Computed values

| Formula | Symmetry | System | Functional | Remark | Result |
|---|---|---|---|---|---|
| Ga₂Al₂PAs₃ | Pmm2 | neutral Ga vacancy defect (next to 2 As and 2 P), 32-atom supercell | DFT (PBEsol) | doubtful: the moment doesn't fit the electron count, so bands are partly filled on this k-mesh | total magnetization of the cell 1.841 Bohr magnetons; highest spin moment of any atom 0.185 Bohr magnetons |
| NaRhSe₂ | R3̄m | neutral Rh-on-Na antisite, 28-atom supercell | AM05 | - | total magnetization of the cell 1.998 Bohr magnetons; highest spin moment of any atom 1.079 Bohr magnetons |
| Fr₂HCl | R3̄m | neutral Fr self-interstitial, 28-atom supercell | r²SCAN+D3(BJ)-ATM | doubtful: the moment doesn't fit the electron count, so bands are partly filled on this k-mesh | total magnetization of the cell 0.746 Bohr magnetons; highest spin moment of any atom 0.014 Bohr magnetons |
| Gd2Hf2O7 | Fd-3m | Bi substituting for Hf, 1 in 8 | r2SCAN meta-GGA | - | total magnetization of the cell 57 Bohr magnetons; highest spin moment of any atom 6.929 Bohr magnetons |
| In2Se5 | I4/m | neutral In vacancy, 28-atom cell | AM05 | doubtful: the moment doesn't fit the electron count, so bands are partly filled on this k-mesh | total magnetization of the cell 2.657 Bohr magnetons; highest spin moment of any atom 0.170 Bohr magnetons |
| Li8TeS3 | Pm-3m | As substituting for Te, 1 in 4 | DFT (PBEsol) | - | total magnetization of the cell 1 Bohr magnetons; highest spin moment of any atom 0.221 Bohr magnetons |
| MnBiS₂Cl | Pnma | neutral Bi-on-Mn antisite, 40-atom supercell | r²SCAN+rVV10 | not the ground state; doubtful: the run may have ended in a false, metastable or unconverged electronic or spin state | total magnetization of the cell 36 Bohr magnetons |
| Sc₂H₂ClBr₃ | P3m1 | S incorporated on the Br sublattice (site 3 of 3), on 1 of 12 sublattice sites | r²SCAN+D3(BJ) | doubtful: the moment doesn't fit the electron count, so bands are partly filled on this k-mesh | total magnetization of the cell 0.556 Bohr magnetons; highest spin moment of any atom 0.190 Bohr magnetons |
| ZnAl₂O₄ spinel | - | Ni incorporated on the Al sublattice, on 1 of 16 sublattice sites | r2SCAN meta-GGA | - | total magnetization of the cell 1 Bohr magnetons; highest spin moment of any atom 0.957 Bohr magnetons |
| RuSi₄P₄ | P1 | Pb incorporated on the P sublattice (site 2 of 4), on 1 of 16 sublattice sites | WC | doubtful: the moment doesn't fit the electron count, so bands are partly filled on this k-mesh | total magnetization of the cell 0.590 Bohr magnetons; highest spin moment of any atom 0.105 Bohr magnetons |
| SiSe2 | P21/c | Nb substituting for Si (site 2 of 2), 1 in 8 | DFT-LDA | - | total magnetization of the cell 0.997 Bohr magnetons; highest spin moment of any atom 0.614 Bohr magnetons |
| CaAgRhH₆ | F4̄3m | neutral H vacancy defect, 72-atom supercell | DFT (PBEsol) | doubtful: the moment doesn't fit the electron count, so bands are partly filled on this k-mesh | total magnetization of the cell 0.556 Bohr magnetons; highest spin moment of any atom 0.076 Bohr magnetons |
| dreyerite (BiVO₄) | - | W incorporated on the vanadium sublattice, on 1 of 6 sublattice sites | DFT (PBEsol) | - | total magnetization of the cell 1 Bohr magnetons; highest spin moment of any atom 0.192 Bohr magnetons |
| NiAl₂O₄ | I4₁/amd | Co incorporated on the Ni sublattice, on 1 of 4 sublattice sites | HSE06 hybrid DFT | - | total magnetization of the cell 9 Bohr magnetons; highest spin moment of any atom 2.685 Bohr magnetons |
| LiNbO3-type ZnSnO₃ | - | Na incorporated on the Sn sublattice, on 1 of 8 sublattice sites | DFT (PBEsol) | - | total magnetization of the cell 3 Bohr magnetons; highest spin moment of any atom 0.212 Bohr magnetons |
| La₂NiGeO₆ | C2/m | Si incorporated on the Ge sublattice, on 1 of 4 sublattice sites | r²SCAN+rVV10 | not the ground state | total magnetization of the cell 8 Bohr magnetons; highest spin moment of any atom 1.678 Bohr magnetons |